Cs2CeO3 (space group Cmc21) | r2SCAN | mass per unit volume 5.22 g/cm³ | ΔE vs. competing phases -37 meV per atom | E_coh 4.83 eV per atom
WSe2 (space group P63mc) | r2SCAN+rVV10 | formation enthalpy -0.61 eV per atom [measured: WSe2 (P63/mmc): formation enthalpy -185.3 kJ/mol, or -0.6402 eV/atom (298 K)]
K2NaMoO3F3 (space group R3) | r2SCAN+rVV10 | average volume per atom 14.4 Å³ per atom
NiV2O6 (space group C2/m) | r2SCAN+U | modulus of rigidity (G) 40 GPa | tensile modulus 100 GPa
Sc6AlB10S2 (space group P-6m2), (10-17) surface | r2SCAN | E_surf 1.74 J m-2
BePdSe2 (space group P42/mmc) | r2SCAN | modulus of rigidity (G) 26 GPa | tensile modulus 71 GPa
ZnTaWN3 (space group P3m1) | r2SCAN+rVV10 | mass per unit volume 11.65 g/cm³ | ΔE vs. competing phases 121 meV per atom | E_coh 6.14 eV per atom | DOS at the Fermi level 0.11 per eV per atom
BaCaZnTe3 (space group Pnma) | r2SCAN with the gap of HSE06, with independent particles | k_film(532 nm) 0.00 | film RI at 532 nm 2.84